{"formula": "ZnB2O4", "sg": "No. 82", "xc": "r²SCAN", "shear modulus of elasticity [GPa]": 111, "elastic modulus [GPa]": 282}
{"formula": "Ba5In3HfTa3O18", "sg": "No. 10", "xc": "r²SCAN", "formation energy [eV/atom]": -3.00}
{"formula": "NaMgZnBeScSe5", "sg": "No. 6", "case": "ion: Mn2+", "xc": "r²SCAN+U, scaled to measurement", "Mn²⁺ luminescence energy from r2SCAN+U [eV]": 1.82}
{"formula": "Sc4SeS5", "sg": "No. 12", "xc": "the study of doping limits (r²SCAN, against HSE06's band edges)", "n-type pinning energy below the CBM [eV]": -1.09, "VBM-referenced Fermi energy at the hole-doping limit [eV]": 0.97, "lower of the two doping limits, each measured into the gap from its band edge [eV]": -1.09}